DFT results

the reaction SiH4* + Br* → SiH3* + HBr* on Mo(110) precovered with 6.2 Br per nm², 1.12 nm² cell; rev-vdW-DF2 (remark: this method missed its lab check on clean surfaces' barriers; an adsorbed state may be short-lived; it may split as it lands; the barrier may be too high, as the path starts above the reactants' lowest state; only an estimate, as no saddle converged; further bonds break past the saddle); activation energy E_a (reference: reactants adsorbed separately): 2.24 eV
reaction CH3C(C)O* + O* → CH2C(C)O* + OH* on the Ru(10-15) surface; optB88-vdW//rev-vdW-DF2 (remark: the same calculation in rev-vdW-DF2 missed its lab check); activation energy E_a (reference: reactants adsorbed separately): 1.30 eV